First-principles data

| Formula | Symmetry | Method | Onset of strong absorption (10 per μm) [eV] | Reflectance at 589 nm [%] | Refractive index at 589 nm | Extinction coefficient at 589 nm | Refractive index at 193 nm | Extinction coefficient at 193 nm |
|---|---|---|---|---|---|---|---|---|
| monoclinic K₃Na₃Cd₃SnPb₂S₁₂ | C2 | TPSSh | 2.688 | 18.07 | 2.479 | 0.000 | 2.102 | 1.313 |